Computed values

When Pd5Au6 in Cmmm is calculated with DFT (r2SCAN), the palladium 4d occupation number per atom is 9.4, the normalized first moment of the occupied Pd 4d projected density of states about E_F is -2.04 eV, the gold 5d occupation number per atom is 9.7 and the normalized first moment of the occupied Au 5d projected density of states about E_F is -3.58 eV.
When Sr2OSe in P4/nmm is calculated with r2SCAN+rVV10, the oxygen 2p occupation number per atom is 5.4, the mean energy of the filled oxygen 2p states measured from the valence band edge is -1.50 eV, the selenium 4p occupation number per atom is 5.4 and the mean energy of the filled selenium 4p states measured from the valence band edge is -1.00 eV.
We ran DFT (r2SCAN) on NiRhIn2 in P4/mmm and found that its indium 5p occupation number per atom is 2.2 and its normalized first moment of the occupied In 5p projected density of states about E_F is -4.17 eV.
We ran DFT (r2SCAN) on ZrRhIrAl in F-43m and found that its aluminum 3p occupation number per atom is 2.2 and its normalized first moment of the occupied Al 3p projected density of states about E_F is -4.17 eV.
When MnFeIr4Ga2 in P4/mmm is calculated with DFT (r2SCAN), the manganese 3d occupation number per atom is 5.5, the normalized first moment of the occupied Mn 3d projected density of states about E_F is -2.77 eV, the iron 3d occupation number per atom is 6.4, the normalized first moment of the occupied Fe 3d projected density of states about E_F is -4.19 eV, the iridium 5d occupation number per atom is 8.1 and the normalized first moment of the occupied Ir 5d projected density of states about E_F is -3.25 eV.
When VGaSn in Pnma is calculated with DFT (r2SCAN), the vanadium 3d occupation number per atom is 4.0, the normalized first moment of the occupied V 3d projected density of states about E_F is -1.65 eV, the gallium 4s occupation number per atom is 1.1, the normalized first moment of the occupied Ga 4s projected density of states about E_F is -6.99 eV, the gallium 4p occupation number per atom is 2.3 and the normalized first moment of the occupied Ga 4p projected density of states about E_F is -3.86 eV.
We ran DFT (r2SCAN) on LaTcRhSi2 in I-4m2 and found that its lanthanum 5d occupation number per atom is 2.1, its normalized first moment of the occupied La 5d projected density of states about E_F is -2.83 eV, its lanthanum 4f occupation number per atom is 0.2, its normalized first moment of the occupied La 4f projected density of states about E_F is -2.05 eV, its technetium 4d occupation number per atom is 6.4 and its normalized first moment of the occupied Tc 4d projected density of states about E_F is -2.12 eV.
We ran r2SCAN+rVV10 on LaMgInSe3 in Cmcm and found that its lanthanum 5d occupation number per atom is 1.8, its lanthanum 4f occupation number per atom is 0.2, its mean energy of the filled lanthanum 4f states measured from the valence band edge is -1.46 eV, its indium 5s occupation number per atom is 1.9, its mean energy of the filled indium 5s states measured from the valence band edge is -2.98 eV and its indium 5p occupation number per atom is 0.9.
We ran DFT (r2SCAN) on Sc6GaAs2Se3 in C2/m and found that its scandium 3d occupation number per atom is 1.8, its normalized first moment of the occupied Sc 3d projected density of states about E_F is -2.87 eV, its gallium 4s occupation number per atom is 1.3, its normalized first moment of the occupied Ga 4s projected density of states about E_F is -6.26 eV, its gallium 4p occupation number per atom is 2.7 and its normalized first moment of the occupied Ga 4p projected density of states about E_F is -1.45 eV.
We ran DFT (r2SCAN) on Ta2Ru5SiB2 in P4/mbm and found that its tantalum 5d occupation number per atom is 3.7, its normalized first moment of the occupied Ta 5d projected density of states about E_F is -3.19 eV, its ruthenium 4d occupation number per atom is 7.3, its normalized first moment of the occupied Ru 4d projected density of states about E_F is -3.27 eV, its silicon 3p occupation number per atom is 2.7 and its normalized first moment of the occupied Si 3p projected density of states about E_F is -4.55 eV.
We ran r2SCAN+rVV10 on ScHf2Te4 in C2/m and found that its tellurium 5p occupation number per atom is 4.4 and its normalized first moment of the occupied Te 5p projected density of states about E_F is -3.74 eV.
When NaZn2BO4 in I-42m is calculated with DFT (r2SCAN), the zinc 3d occupation number per atom is 9.9, the mean energy of the filled zinc 3d states measured from the valence band edge is -4.65 eV, the boron 2p occupation number per atom is 1.0, the mean energy of the filled boron 2p states measured from the valence band edge is -5.23 eV, the oxygen 2p occupation number per atom is 5.2 and the mean energy of the filled oxygen 2p states measured from the valence band edge is -3.04 eV.